Calculations on a V_Cu× center (next to 6 Al, 3 Cu and 1 Ru) in RuCu₄Al₅ (space group Cm) (30-atom cell) with r2SCAN yield a mean outward displacement of first-shell atoms from the defect site of -0.043 Å and a maximum atomic displacement in the host lattice of 0.132 Å.

With HSE06, we obtain for a ScRu₄Sn₃(100) slab (space group I4/mmm) (11.2 Å film) an electronic DOS in a window of about ±0.2 eV centered on the Fermi energy of 0.280 states/eV per atom.

Calculations on an Au_Ag center in KAgSe (space group P4/nmm) (1 in 8) with r2SCAN yield a lattice parameter a of 4.563 Å, a lattice parameter c of 7.723 Å, an average bond length at the dopant site (4 nearest neighbors) of 2.715 Å and a change in cell volume per atom of 2.871 %.

With PET-OMAD-S (machine-learned potential), we obtain for Ti₃NbAl₆Pt₆ (space group Pmm2) a mean atomic volume of 15 A^3/atom.

With optPBE-vdW, we obtain for Hf₂ZrTiSe₈ (space group P1) a calculated electronic gap between occupied and empty levels of 0.108 eV.

With PBEsol+DMFT, we obtain for Mg₂Ir₅CoB₂ (space group P4/mbm) a largest screened d-shell local moment in the paramagnetic phase of 1.728 μB and a largest unscreened (instantaneous) d-shell local moment of 1.993 μB.

With PBEsol, we obtain for an In₅P₂Sb₃(010) slab (space group Immm) (11.5 Å film) a surface energy per unit area of 0.3 J/m².

Calculations on an In_Al× center in In₃Al₂N₅ (space group R3̄m) (70-atom cell) with r2SCAN yield a mean outward displacement of first-shell atoms from the defect site of 0.128 Å and a maximum atomic displacement in the host lattice of 0.129 Å.

Calculations on the (010) surface of Ca2Ir2InSn3 (space group Cm) (6.5 Å film) with r2SCAN (remark: doubtful) yield an electronic DOS in a window of about ±0.2 eV centered on the Fermi energy of 0.651 states/eV per atom.

With r2SCAN, we obtain for a K_Ba center (10-fold site) in Ba₃VO₅ (space group I4/mcm) (1 in 12) (remark: doubtful) an energy of substitution of 1.3 eV.

Calculations on Zr2Ir3Ni3 (space group Pmmm) with TM (remark: doubtful: it includes the strain energy of another functional's geometry) yield a ΔHf of -0.6 eV per atom.

With LDA, we obtain for a MgPtNiAl(110) slab (space group F4̄3m) (17.0 Å film) an electronic DOS in a window of about ±0.2 eV centered on the Fermi energy of 0.503 states/eV per atom.

With PBEsol, we obtain for a neutral Al vacancy (site 2 of 4) in GaAl7P8 (space group P-42m) (64-atom cell, from the pure elements) an energy of formation of 5.2 eV.

Calculations on Sn₂PtSe₆ (space group C2/m) with r2SCAN (remark: doubtful: it includes the strain energy of another functional's geometry) yield a ΔHf of -0.5 eV per atom.

With LDA, we obtain for a Pt_Mg× center (next to 8 Mg and 2 Pt) in SrMg₁₁Pt (space group P1̄) (26-atom cell, from the pure elements) (remark: doubtful: it includes the strain energy of another functional's geometry) an energy of formation of -1.5 eV.

Calculations on W₄Sn₂TeS₇Se₄ (space group P1) with r2SCAN+rVV10 (remark: doubtful: it includes the strain energy of another functional's geometry) yield a ΔH_mix relative to W₂SnS₄Se₂ (Cm) and W₂SnTe₄Se₂ (Cm) of 13.59 meV atom⁻¹.

Calculations on Pb₂Sn₂HgS₅ (space group Cm) with PBEsol yield an electron effective mass of 0.25 m_e.

Calculations on an Al₅P₂As₃(100) slab (space group C2) (8.8 Å film) with r2SCAN yield an electron affinity χ of 4.6 eV.

With HSE06, we obtain for a MnFe₂Ni₂(0001) slab (space group R3̄m) (8.0 Å film) a calculated energy band gap of 0.0 eV.

With HSE06, we obtain for a CaRh₂GaSi(100) slab (space group I4mm) (4.1 Å film) (remark: doubtful: it includes the strain energy of another functional's geometry) a surface energy per unit area of 1.6 J/m².

With HSE06, we obtain for Hf₁₁WO₃ (space group P1̄) (middle pair) (remark: doubtful: it includes the strain energy of another functional's geometry) a pairwise interaction energy ΔE_int (positive = repulsive) of -0.362 eV.

Calculations on Ru₂NiGa₃ (space group P4/mmm) with PBEsol yield an electronic DOS in a window of about ±0.4 eV centered on the Fermi energy of 0.604 states/eV per atom.

Calculations on an Al_Zn center in MgCdZn₂O₄ (space group Pmm2) (1 in 8) with SCAN+rVV10 (remark: doubtful: it includes the strain energy of another functional's geometry) yield an energy of substitution of -3.5 eV.

Calculations on HfNbCrN₃ (space group C2/m) with HISS (remark: not the ground state) yield an electronic DOS in a window of about ±0.4 eV centered on the Fermi energy of 0.105 states/eV per atom, a spin polarization near EF of -6.14 % and a maximum atom-resolved spin moment of 3.191 μB.